{"formula": "CoCeGe₃", "case": "(100) thin film, around 11 Å in thickness", "xc": "r2SCAN meta-GGA", "calculated energy gap [eV]": 0.0}
{"formula": "GeHfO₃", "sg": "R3m", "case": "(112̄0) facet, 5.8 Å thick layer", "xc": "HSE06 hybrid DFT", "calculated energy gap [eV]": 4.5}
{"formula": "Ga₅NAs₄", "sg": "Imm2", "case": "(100) facet, 5.8 Å thick layer", "xc": "r2SCAN+SOC", "calculated energy gap [eV]": 0.8}
{"formula": "AlCuCr", "sg": "P4/nmm", "case": "(101) facet, 8.3 Å thick layer", "xc": "HSE06 hybrid DFT", "calculated energy gap [eV]": 0.0}
{"formula": "Cu2ZnSnSe2Te2", "sg": "Fmm2", "xc": "HSE06 hybrid DFT", "remark": "doubtful", "calculated energy gap [eV]": 0.3}
{"formula": "IrTi", "sg": "Cmcm", "case": "(010) facet, 12.2 Å thick layer", "xc": "LDA (VWN)", "calculated energy gap [eV]": 0.0, "experiment": "bulk IrTi (phase not stated): band gap = 0 eV (a metal, no gap)"}
{"formula": "In2Ga3AsSb4", "sg": "Imm2", "xc": "HSE03", "calculated energy gap [eV]": 0.2}
{"formula": "MoNbHf₄C₅N", "sg": "P1", "xc": "AM05", "calculated energy gap [eV]": 0.0}
{"formula": "AlGa₃InSb₅", "sg": "Cm", "xc": "DFT (PBEsol)", "remark": "doubtful: the gap is so narrow that the bands may be crossed or inverted", "calculated energy gap [eV]": 0.1}
{"formula": "AgCo₃", "sg": "P6̄m2", "xc": "HSE06 hybrid DFT", "calculated energy gap [eV]": 0.0}
{"formula": "Mg2Tl", "sg": "P-62m", "xc": "HSE06 hybrid DFT", "calculated energy gap [eV]": 0.0}
{"formula": "Mg3PdZn", "sg": "C2/m", "case": "(110) surface, 8.7 Å film", "xc": "HSE06 hybrid DFT", "calculated energy gap [eV]": 0.0}
{"formula": "GaN", "case": "(110) thin film, around 8 Å in thickness", "xc": "HSE06 hybrid DFT", "calculated energy gap [eV]": 0.2}
{"formula": "ZnCdO₂", "sg": "Pna2₁", "xc": "HSE06 hybrid DFT", "calculated energy gap [eV]": 1.6}
{"formula": "KRb₂As", "sg": "P6₃/mmc", "xc": "DFT-LDA", "calculated energy gap [eV]": 0.0}
{"formula": "Al₃In₂N₅", "sg": "C2", "case": "(100) facet, 3.6 Å thick layer", "xc": "r2SCAN+D3(BJ)", "calculated energy gap [eV]": 0.7}